Computed values

Task: estimate the DFT-PBEsol result for Ni₃Ag₅Au₄In₄ in #215 (remark: doubtful: the cell and its end members may not have kept one structure).
Answer: mixing enthalpy with respect to Fm3̄m Ni₂AuIn and Fm3̄m Ag₂AuIn 48.77 meV atom⁻¹

Task: estimate the HSEsol result for Co₂Pt₃Ni in #147 (remark: doubtful: the cells may be in different spin or electronic states, so their differences needn't come from the stated change).
Answer: density of states within about 0.4 eV of the Fermi energy 0.360 states/eV per atom, spin polarization ratio near the Fermi energy -23.49 % and maximum site-projected spin moment 2.281 μ_B

Task: estimate the DFT-r2SCAN result for barium incorporated on the yttrium sublattice (site 1 of 2) in cubic Y₂O₃ (1-in-16 replacement).
Answer: net spin magnetic moment per cell 1 μ_B and maximum site-projected spin moment 0.087 μ_B

Task: estimate the DFT-r2SCAN result for silver incorporated on the sodium sublattice (site 1 of 2) in Na₂Li₂NpO₅ in #8 (1-in-8 replacement).
Answer: net spin magnetic moment per cell 4 μ_B and maximum site-projected spin moment 0.973 μ_B

Task: estimate the AM05 result for Se substituting for O (next to 4 Ca) in Ca2Ru2O7 in I41/amd (1 in 28).
Answer: density of states within about 0.4 eV of the Fermi energy 0.567 states/eV per atom

Task: estimate the DFT-r2SCAN result for the (110) face of Fe₃Co₂Pt₄Ni in #25 (film thickness 8.6 Å).
Answer: calculated band-gap energy 0.00 eV

Task: estimate the DFT-HSE06 result for chlorine incorporated on the sulfur sublattice (site 2 of 4) in wurtzite-kesterite Ag₂ZnSiS₄ (1-in-16 replacement).
Answer: calculated largest E_g near the Fermi energy 2.379 eV and calculated HOMO-LUMO gap 0.000 eV
Experimentally, undoped Ag2ZnSiS4 (monoclinic, Pc) has a band gap of 3.28 eV (direct).

Q: What does DFT (LDA) give for the (100) surface of Tl2ZnF4 in I4/mmm (10.3 Å film)?
A: The EA is 3.27 eV.

Q: What does HSE12s give for the (001) face of KHfO₃ in #15 (film thickness 8.3 Å)?
A: The VBM depth below vacuum is 6.71 eV.

Task: estimate the DFT-PBEsol result for a neutral vacant phosphorus site (site 3 of 8) in In₂GaAlP₄ in #6 (32-atom supercell, referenced to the pure elements).
Answer: formation energy E_f 3.52 eV

Task: estimate the revTPSS result for the (001) face of Ba₂HfO₄ in #139 (film thickness 20.0 Å).
Answer: VBM depth below vacuum 3.72 eV

Q: What does HISS give for phosphorus incorporated on the sulfur sublattice (site 1 of 3) in In₆Se₃S₅ in #160 (1-in-10 replacement)?
A: The density of states within about 0.4 eV of the Fermi energy is 0.123 states/eV per atom.

Task: estimate the r2SCAN+SOC result for a neutral C vacancy (site 1 of 4) in MoSi3C4 in P1 (32-atom cell, from the pure elements) (remark: doubtful: it includes the strain energy of another functional's geometry).
Answer: formation energy E_f 3.15 eV

Task: estimate the DFT-HSE06 result for a (100) thin film of CuZn₂Al (thickness ≈ 9 Å, indices referred to the ordered cell) (remark: doubtful).
Answer: density of states within about 0.2 eV of the Fermi energy 0.227 states/eV per atom

Q: What does DFT-r2SCAN give for CsSrBr₃ in #161 (remark: doubtful: it includes the strain energy of another functional's geometry)?
A: The ΔE_f is -2.39 eV atom⁻¹.

Task: estimate the DFT-PBEsol result for a (001) thin film of MgZrN₂ (approximately 11 Å in thickness, {11-20}-oriented in the parent hexagonal frame, cadmium in place of the outermost magnesium).
Answer: EA 2.60 eV

Task: estimate the DFT-r2SCAN result for Ti5Ru3CoCu3 in P4mm.
Answer: unit cell dimension a 3.131 Å and c-axis length 17.08 Å

Task: estimate the HSE12 result for the (101) face of SrGaAlSe₄ in #125 (film thickness 9.6 Å).
Answer: calculated lowest direct band-gap energy E_dir 3.229 eV

Q: What does DFT-r2SCAN give for Cd2ZrScBi2 in P-4m2?
A: The density is 8.361 g/cm^3, the mean nearest-neighbour (NN) spacing is 3.034 Å, the average distance from Sc to its 12 nearest neighbors is 3.173 Å and the average distance from Zr to its 12 nearest neighbors is 3.173 Å.

Task: estimate the SCAN result for the (010) face of AcLaS₄ in #8 (film thickness 10.3 Å).
Answer: VBM depth below vacuum 4.92 eV

Q: What does DFT-PBEsol give for Sc₅Sb₂As₂S in #44?
A: The calculated band-gap energy is 0.00 eV.

Task: estimate the DFT-PBEsol result for TaCo in #11.
Answer: cell volume per atom 13.9 Å3/atom

Q: What does DFT-HSE06 give for antimony incorporated on the palladium sublattice in δ-Pd₂Al₃ (1-in-12 replacement)?
A: The density of states within about 0.4 eV of the Fermi energy is 0.165 states/eV per atom.

Q: What does BEEF-vdW give for sodium incorporated on the calcium sublattice in CaGa₄ in #139 (1-in-9 replacement) (remark: doubtful)?
A: The density of states within about 0.4 eV of the Fermi energy is 0.259 states/eV per atom.